DFT results

* Ta4Ti2NbVB8 [C2/m]: WC (remark: doubtful: it includes the strain energy of another functional's geometry) alloy formation enthalpy from the P2/m parent compounds Ta2TiVB4 and Ta2TiNbB4 5.094 meV/atom